DFT results

According to BEEF-vdW on rev-vdW-DF2 geometries, an ordered monolayer of the carboxylic acid C12H22O2 (R-COOH → RCOO* + H*, R = undec-10-enyl, H* on a surface anion) on bare monoclinic HfO2(-111) (2.29 molecules per nm², 1 per cell) (remark: this kind of calculation missed its lab check; such changes were mostly too negative) has a change in work function on coating (the step in the vacuum level, with no band bending) of -1.27 eV. According to optB88-vdW on rev-vdW-DF2 geometries, an ordered monolayer of the thiol C7H8S (R-SH → RS* + ½ H2, R = benzyl) on clean W(110) single-crystal surface (3.54 molecules per nm², 1 per cell) (remark: this kind of calculation missed its lab check; such changes were mostly too negative; noisy by about 0.05 eV) has a change in work function on coating of -1.63 eV. At the BEEF-vdW on rev-vdW-DF2 geometries level, an ordered monolayer of the phosphonic acid C18H39O3P (R-PO(OH)2 → RPO3H* + H*, R = octadecyl, H* on a surface anion) on bare rutile SnO2(110) (2.33 molecules per nm², 1 per cell) (remark: this kind of calculation missed its lab check; sensitive to the slab's thickness; such changes were mostly too negative; protons moved, so the layer isn't quite the equation's product) shows a change in work function on coating (the step in the vacuum level, with no band bending) of -1.13 eV. At the r2SCAN+rVV10 on rev-vdW-DF2 geometries level, an ordered monolayer of the carboxylic acid C19H38O2 (R-COOH → RCOO* + H*, R = octadecyl, H* on a surface anion) on bare α-Al2O3(0001) slab (2.56 molecules per nm², 1 per cell) (remark: this kind of calculation missed its lab check; such changes were mostly too negative; a surface atom has sunk, which raises the work function, and another form may be as low) shows a change in work function on coating (the step in the vacuum level, with no band bending) of 0.88 eV. According to rev-vdW-DF2, an ordered monolayer of the carboxylic acid C12H24O3 (R-COOH → RCOO* + H*, R = 11-hydroxyundecyl, H* on a surface anion) on uncoated Cu2O(111) substrate (4.84 molecules per nm², 3 per cell) (remark: this kind of calculation missed its lab check; such changes were mostly too negative; a non-stoichiometric surface may be more stable; not every molecule is bonded to the surface; protons moved, so the layer isn't quite the equation's product; includes a rearrangement of the surface) has a change in work function on coating (the step in the vacuum level, with no band bending) of -1.02 eV. At the BEEF-vdW on rev-vdW-DF2 geometries level, an ordered monolayer of the carboxylic acid C13H10O2 (R-COOH → RCOO* + H*, R = biphenyl-4-yl, H* on a surface anion) on TiO2 (anatase, (101) surface, no adsorbates) (2.58 molecules per nm², 1 per cell) (remark: this kind of calculation missed its lab check; such changes were mostly too negative) shows a change in work function on coating (the step in the vacuum level, with no band bending) of -1.28 eV. According to r2SCAN+rVV10 on rev-vdW-DF2 geometries, an ordered monolayer of the aminosilane C8H21NSi (O-H* + R-SiMe2(NMe2) → O-SiMe2R* + HNMe2, R = butyl) on hydroxylated (0001) surface of α-quartz SiO2 (geminal silanols, 9.7 OH/nm²) (2.44 molecules per nm², 2 per cell) (remark: this kind of calculation missed its lab check; such changes were mostly too negative) has a change in work function on coating (the step in the vacuum level, with no band bending) of -0.97 eV. At the optB88-vdW on rev-vdW-DF2 geometries level, an ordered monolayer of the thiol C11H24OS (R-SH → RS* + ½ H2, R = 11-hydroxyundecyl) on clean Cu(100) single-crystal surface (5.26 molecules per nm², 2 per cell) (remark: this kind of calculation missed its lab check; without the metal adatoms that real thiolates bind; such changes were mostly too negative; noisy by about 0.05 eV) shows a change in work function on coating of -1.16 eV. At the optB88-vdW on rev-vdW-DF2 geometries level, an ordered monolayer of the aminosilane C14H16F17NSi (O-H* + R-SiMe2(NMe2) → O-SiMe2R* + HNMe2, R = 1H,1H,2H,2H-perfluorodecyl) on (0001) face of beta-Si3N4 covered with 6.0 OH and 6.0 NH per nm² (2 molecules per nm², 1 per cell) (remark: this kind of calculation missed its lab check; such changes were mostly too negative) shows a change in work function on coating (the step in the vacuum level, with no band bending) of -0.12 eV. At the BEEF-vdW on rev-vdW-DF2 geometries level, an ordered monolayer of the thiol C18H38S (R-SH → RS* + H*, R = octadecyl, H* on a surface anion) on clean monoclinic WO3(001) (3.69 molecules per nm², 2 per cell) (remark: this kind of calculation missed its lab check; such changes were mostly too negative; protons moved, so the layer isn't quite the equation's product) shows a change in work function on coating (the step in the vacuum level, with no band bending) of -1.83 eV. At the r2SCAN+rVV10 on rev-vdW-DF2 geometries level, an ordered monolayer of the phosphonic acid C12H11O3P (R-PO(OH)2 → RPO3H* + ½ H2, R = biphenyl-4-yl) on clean Mo(110) single-crystal surface (4.77 molecules per nm², 2 per cell) (remark: this kind of calculation missed its lab check; such changes were mostly too negative) shows a change in work function on coating of -2.54 eV. According to optB88-vdW on rev-vdW-DF2 geometries, an ordered monolayer of the thiol C4H10S (R-SH → RS* + ½ H2, R = butyl) on bare Ag(111) (4.63 molecules per nm², 1 per cell) (remark: this kind of calculation missed its lab check; without the metal adatoms that real thiolates bind; such changes were mostly too negative; noisy by about 0.05 eV) has a change in work function on coating of -0.52 eV. According to rev-vdW-DF2, an ordered monolayer of the phosphonic acid C8H19O3P (R-PO(OH)2 → RPO3H* + ½ H2, R = octyl) on clean Ru(0001) single-crystal surface (4.54 molecules per nm², 2 per cell) (remark: this kind of calculation missed its lab check; such changes were mostly too negative) has a change in work function on coating of -2.72 eV. At the r2SCAN+rVV10 on rev-vdW-DF2 geometries level, an ordered monolayer of the phosphonic acid C4H11O3P (R-PO(OH)2 → RPO3H* + H*, R = butyl, H* on a surface anion) on bare monoclinic ZrO2(-111) (4.51 molecules per nm², 2 per cell) (remark: this kind of calculation missed its lab check; such changes were mostly too negative; a proton has passed between the heads, so the equation gives their average form) shows a change in work function on coating (the step in the vacuum level, with no band bending) of -1.14 eV. At the r2SCAN+rVV10 on rev-vdW-DF2 geometries level, an ordered monolayer of the phosphonic acid C4H11O3P (R-PO(OH)2 → RPO3H* + ½ H2, R = butyl) on clean Ta(110) single-crystal surface (5.21 molecules per nm², 2 per cell) (remark: this kind of calculation missed its lab check; such changes were mostly too negative; a proton has passed between the heads, so the equation gives their average form) shows a change in work function on coating of -2.93 eV. At the r2SCAN+rVV10 on rev-vdW-DF2 geometries level, an ordered monolayer of the alkene C13H26 (Ge-H* + R-CH=CH2 → Ge-CH2CH2R*, R = undecyl) on (100)-oriented germanium (2x1 reconstruction, each dimer atom passivated by one hydrogen atom) (3.13 molecules per nm², 1 per cell) (remark: this kind of calculation missed its lab check; such changes were mostly too negative) shows a change in work function on coating (the step in the vacuum level, with no band bending) of -0.58 eV.